DD-PBE0 on r2SCAN+rVV10 geometries gives the Ruddlesden–Popper (RP) compound Ba4Zr3O10 ((001) orientation, film under -2% biaxial strain, in Cmca (now Cmce)) (remark: not checked against measurements; the Ruddlesden-Popper cell can't hold tilts that may lower it) a calculated band gap of 5.40 eV. DFT-HSE06 gives C_O–W_Hf in m-HfO2 (charge -1, spin 1/2, on the O site with 4 Hf at a mean 2.20 Å, about C1 symmetry, nucleus: Hf with 6 O at 2.04 to 2.27 Å and 1 C at 2.26 Å, 3.24 Å from the atom with the most spin) (remark: hardly checked against measurements for such a metal; the isotropic part lacks core polarization) a ¹⁷⁷Hf principal hyperfine coupling constant (smallest in magnitude) of -12.5 MHz, a hafnium-177 hyperfine interaction tensor eigenvalue with the middle absolute value of -12.8 MHz and a ¹⁷⁷Hf principal hyperfine coupling constant (largest in magnitude) of -16.0 MHz. ωB97M-V//r2SCAN+rVV10 gives the reaction Al(NH3)* + NH3(g) → Al(NH3)2* at a top Al atom (originally bonded to 6 F) on α-AlF3(01-12) at the hexacoordinated surface site (periodic surface cell, 1.92 nm² in area) (remark: not checked against measurements; a state may be metastable) an energy change on ligand uptake of 0.03 eV. r2SCAN+rVV10 predicts that a loss peak (mostly the O-H stretch of hydrogen-bonded OH bonded to Si) in the infrared difference spectrum (after less before, reacting groups only, field normal to the surface, 20 cm-1 line width) of the step O-H* + SiMe3(NC4H8) → O-SiMe2(NC4H8)* + CH4 on a-SiO2 surface at a coverage of 4.1 OH/nm² (computational cell 1.5 nm² in area) (remark: such values missed their lab check in r2SCAN+rVV10; one small patch, and a learned potential made the glass; the product may have lower forms) has a harmonic frequency ω of 3516 cm-1. DFT-HSE06 predicts that Li on Zn's site next to N on O's site in InGaZnO4 in P2/m (with its cations ordered, on the O site with 2 Ga + 2 Zn neighbours at a mean 2.03 Å, net spin 1 μB at charge +3 and 2 μB at charge +2, in a metastable form at charge +3) (remark: it has rearranged away from the named sites; one charge is never the lowest (negative U); one charge would lose its carrier to a band; such energies were too low in their lab check) has a vertical transition energy for radiative electron capture, initial charge state +3 of 1.57 eV and an E_opt (vertical), hole photoionization to the valence band from charge +3 of 1.45 eV. RPBE//rev-vdW-DF2 predicts that *CH3CH + *O → *CH3C + *OH on Rh(100) (remark: not checked against measurements) has a surface reaction energy ΔE, each adsorbate in its own cell of -0.91 eV. r2SCAN+rVV10 predicts that a single platinum adatom on a bare TaC(100) surface (remark: this method missed its lab check on barriers) has a lowest-barrier direction's hop activation energy of 0.374 eV. r2SCAN+rVV10 predicts that a gain peak (mostly the antisymmetric C-H stretch of CH3 bonded to In) in the infrared difference spectrum (after less before, reacting groups only, field normal to the surface, 20 cm-1 line width) of the step InMe3 → InMe2* + Me* on Ru(0001) with hcp-site O at one-quarter-monolayer coverage in a (2×2) arrangement (computational cell 1.0 nm² in area) (remark: such values missed their lab check in r2SCAN+rVV10; the product may have lower forms) has a harmonic frequency ω of 3136 cm-1. DFT-PBEsol gives chlorine diffusion along the Σ5 (210)[001] symmetric tilt grain boundary in fcc gold (remark: the same calculation in r2SCAN missed its lab check) an energy of substitutional Cl relative to the lowest-energy Cl configuration there of 0.03 eV, an energy difference between the substitutional Cl–vacancy pair on Au sites and the most stable state of Cl there of 0.00 eV and a relative energy of the Cl interstitial or interstitialcy, referenced to the most stable Cl state there of 0.42 eV. DFT-r2SCAN gives O_C–Ti_Si in 4H-SiC (4H polytype, charge -1, Cs symmetry, local vibrational mode: the only one, in a phonon gap) a squared amplitude of the normalized mass-weighted eigenvector on a C atom close to the defect of 0.25, a mode kinetic energy fraction on the defect O of 0.20, a mode KE fraction on one Si at 1.69 Å from defect O (higher of 2 values) of 0.08 and a mode KE fraction on one Si at 1.69 Å from defect O (lower of 2 values) of 0.07. HISS gives interstitial N in monoclinic ZrO2 in P21/c (net spin 0 μB at charge -1 and 1 μB at charge -2) (remark: a lower electronic state was found; one charge is never the lowest (negative U); such values missed their lab check) an optical ionization energy (vertical) for electron detrapping from charge -2 of 4.55 eV. BEEF-vdW on rev-vdW-DF2 geometries predicts that an ordered monolayer of the thiol C18H38S (R-SH → RS* + ½ H2, R = octadecyl) on (0001) face of bare rhenium (3.81 molecules per square nanometre, with 1 in the computational cell) (remark: not checked against measurements) has a grafting energy per molecule from the vapour onto the ungrafted surface (favourable when negative) of -2.97 eV and a work function of the surface without the monolayer of 5.23 eV. DFT-r2SCAN predicts that a Zn atom (bonded to 4 O; 3.54 Å from the defect) at interstitial H (charge -1; as H on metal; nearest metals Zn at 1.6 Å, Zn at 1.8 Å, Zn at 3.1 Å, Zn at 3.2 Å and Ga at 3.3 Å) in amorphous Ga-Zn oxide (Ga:Zn = 1:5) (remark: not checked against measurements; a learned potential made the glass; usually not the lowest form at this charge; without the cell's charged background, about 0.2 eV higher per unit of positive charge; with the core hole its sign may differ) has an initial-state Zn 1s core-level binding energy shift relative to the Zn average in the defect-free film of -0.29 eV and a Zn 1s BE shift (initial state only, same atom, defective minus pristine) of 0.01 eV. harmonic transition-state theory on RPBE//rev-vdW-DF2 predicts that the reaction H2O* + F* → HF* + OH* on Al/Cu-terminated θ-CuAl2(101) (remark: a lower minimum lies just before the saddle) has a base-10 logarithm of the per-site forward rate constant in s⁻¹ at 200 °C and unit coverages of 7.0, a base-10 logarithm of the per-site forward rate constant in s⁻¹ at 300 °C and unit coverages of 8.2 and a base-10 logarithm of the per-site forward rate constant in s⁻¹ at 400 °C and unit coverages of 9.1. DD-PBE0 on HSE06 geometries predicts that a Co_Si center in zinc-blende Si0.5Ge0.5 in F-43m, cubic (an ordered alloy, charge -1, spin 1, about Cs symmetry, nucleus: Ge with 3 Si at 2.39 to 2.41 Å and 1 Co at 2.41 Å, 2.41 Å from the atom with the most spin) has a net unpaired spin inside the atomic Voronoi polyhedron of -0.081 electrons. r2SCAN+rVV10 predicts that an O vacancy near the interface of amorphous SiO2 on monolayer MoS2 (4.1 Å into the amorphous SiO2 from interface 1, at a site bonded to 2 Si) (remark: one site in one model; one charge is only metastable; the same calculation in HSE06 missed its lab check) has a Fermi level at the +1/0 charge-state crossover, relative to the monolayer MoS2 VBM of -2.00 eV. rev-vdW-DF2 gives Ti(CH3CH(CH3)O)4 adsorbed on Si/Ti-terminated C54-TiSi2(131) (axes a < b < c) (remark: this method missed its lab check on binding energies) a harmonic ΔG_ads at 200 °C, 10 Pa of -1.99 eV, a harmonic ΔG_ads at 300 °C, 10 Pa of -1.64 eV and a harmonic ΔG_ads at 400 °C, 10 Pa of -1.29 eV. r2SCAN+rVV10 on rescaled r2SCAN geometries predicts that a S_i center in tetragonal Si2 W1 in I4/mmm, tetragonal (energetically preferred site, S with 6 Si and 2 W neighbors, referenced to S2 gas) (remark: not checked against measurements) has a dissolution energy neglecting zero-point vibrations of 6.46 eV and a ZPE-corrected solution energy (ZPE from r2SCAN) of 6.52 eV. DFT-r2SCAN predicts that vacancy-mediated migration of Co in tetragonal Al3 Ru2 in I4/mmm, tetragonal (Ru-substitutional, in a pair with V_Ru, rich limits at Δμi = 0 or zero vacancy formation energy, whichever is reached first, without other compounds) (remark: this method missed its lab check; an upper bound; diffusion in real samples may be far faster) has a diffusion activation energy at the equilibrium vacancy concentration under Ru-rich conditions of 5.73 eV and a diffusion activation energy at the equilibrium vacancy concentration under Al-rich conditions of 3.82 eV. r2SCAN+rVV10 gives a surface N atom (bonded to 3 Al, and to B of the adsorbate; level with the adsorbate-free surface's top heavy atom) beside reacted B2H6 (rearranged) on clean (10-10) surface of AlN (adsorbed at an areal density of 1.08/nm²) (remark: other products may be lower) a minimum bond distance r_min(N–Al) of 1.87 Å, a maximum bond distance r_max(N–Al) of 1.88 Å and a N–B bond length to the adsorbate of 1.51 Å. CCSD(T)//ωB97X-D3(BJ) gives the gas-phase dissociation NiCpF → NiF + Cp (remark: not checked against measurements) a bond dissociation energy at 0 K of 4.03 eV. DFT-r2SCAN predicts that N_Si at the 90° Shockley partial in cubic Si in Fd-3m, cubic (Burgers vector 1/6⟨112⟩, line along ⟨110⟩, glide plane (111), core structure: glide set, with the single-period reconstruction, one defect per 15.4 Å of line) has a nearest-neighbor distance of N at the dislocation core, charge state 0 of 1.82 Å, a q_Löwdin(N) at the dislocation core, defect charge q = 0 of -0.88 e, a local magnetic moment of N at the dislocation core, charge state 0 (Hirshfeld partitioning) of 0.02 Bohr magnetons, a separation between the most favourable binding site and the centre of the dislocation core in charge state 0 of 1.8 Å and an excess Voronoi volume, in the undecorated dislocation core, of the lowest-energy site for defect charge 0 of 0.0 %. PBEsol on HSE06 geometries predicts that F_O–H_i in theta-Al2O3 (charge -1, spin 1/2, on the O site with 3 Al at a mean 1.83 Å, about C1 symmetry, nucleus: Al with 6 O at 1.79 to 2.03 Å, 3.24 Å from the atom with the most spin) (remark: this charge is never the stable one; the isotropic part lacks core polarization) has an isotropic hyperfine parameter a for ²⁷Al of 83.2 MHz and an axial part b of the aluminum-27 hyperfine interaction (A∥ = A_iso + 2b) of 2.18 MHz. LDA on PBEsol geometries gives amorphous Rh65Ti35 (a-Rh65Ti35) (structure obtained by quenching the liquid) (remark: one sample is partly crystalline; a learned potential made the glass) an electronic DOS N(εF) per atom of 0.69 states/(eV atom). rev-vdW-DF2 predicts that Ti diffusion along the coincidence interface of Cu(111) with two sheets of graphene (graphene strained by -1.5% and -1.5% to fit a 12:13 surface-cell match at 16.1° rotation) (remark: the same calculation in r2SCAN missed its lab check; an idealized interface) has a migration energy of the Ti–vacancy pair on Cu sites along [-101] of 0.54 eV, a migration energy of the Ti–vacancy pair on Cu sites along [1-21] of 0.54 eV, an activation energy for migration of the Ti interstitial or interstitialcy along [-101] of 0.56 eV and an activation energy for migration of the Ti interstitial or interstitialcy along [1-21] of 0.56 eV. HSE06 on r2SCAN geometries gives an O atom (bonded to 2 In and 1 Ga at 1.93 to 2.18 Å) in a-InGaZnO (In:Ga:Zn = 3:2:1) (non-defective cell, melt-quench realization 3) (remark: such values missed their lab check; a learned potential made the glass) a nuclear quadrupole coupling constant C_Q of ¹⁷O of -3.63 MHz. DFT-r2SCAN gives an O atom (bonded to 3 In; 3.05 Å from the defect) at an O vacancy (charge 0; the missing O was bonded to 3 In; nearest metals In at 1.8 Å, In at 2.0 Å, In at 2.6 Å, In at 3.5 Å and In at 3.8 Å) in a-In2O3 (remark: not checked against measurements; a learned potential made the glass; the structure isn't a minimum in HSE06; with the core hole its sign may differ) an initial-state O 1s core-level binding energy shift relative to the O average in the defect-free film of 0.18 eV and an O 1s BE shift (initial state only, same atom, defective minus pristine) of 0.02 eV. rev-vdW-DF2 predicts that carbon on an outer N site in a free-standing MoSi2N4 monolayer has a stable charge state at midgap Fermi level of -1 e. ωB97M-V//ωB97X-D3(BJ) predicts that gaseous W(CO)5(PH3) (name: pentacarbonyl(phosphine)tungsten) (remark: not checked against measurements) has an EA_ad (anion is a loosely bound fragment complex) of 0.54 eV and a vertical detachment energy of the anion (weakly bound fragments) of 2.13 eV. DFT-r2SCAN predicts that a Ga atom (bonded to 4 O at 1.84 to 1.89 Å) (the higher in coupling of 2 such) in amorphous Ga-Zn-O with Ga:Zn = 2:1 (non-defective cell, melt-quench realization 4) (remark: such values missed their lab check; a learned potential made the glass) has a nuclear quadrupole coupling constant C_Q of ⁷¹Ga of 25.0 MHz and an EFG asymmetry parameter η of 0.36. HSE06 (relaxed in HSE06) predicts that an O vacancy capturing one H in amorphous In-Sn-O (In:Sn = 5:1) (mean of the values at the individual sites) (remark: a learned potential made the glass; not checked against measurements; in r2SCAN it would probably ionise first at some sites) has a lowest Eb, metal-bound H → OH, single hop, charge +1 of 1.17 eV. HISS gives N on O's site near the interface of amorphous Al2O3 on amorphous InGa3Zn2O8 (0.7 Å into the amorphous Al2O3 from interface 1, at a site bonded to 3 Al) (remark: one site in one model; includes a wider rearrangement of the stack; not converged with the cell's size; the same calculation in HSE06 missed its lab check) a (+1/0) charge transition level above the a-InGa3Zn2O8 VBM of 2.48 eV.